We ran DFT-PBEsol on HfV (P-6m2) and found that its volume is 18 Å³ per atom.